First-principles data

With r²SCAN, we obtain for a Ga atom (bonded to 4 O; 3.93 Å from the defect) at interstitial H (charge -1; as H on metal; nearest metals Zn at 1.7 Å, Zn at 1.7 Å, Ga at 2.8 Å, Zn at 3.4 Å and Ga at 3.5 Å) in InGaZnO$_{4}$ in the amorphous phase (remark: such values missed their lab check; a learned potential made the glass; usually not the lowest form at this charge; includes a lasting rearrangement of the glass) a quadrupole coupling C_Q of ⁷¹Ga of -14.3 MHz and a field-gradient asymmetry η of 0.67.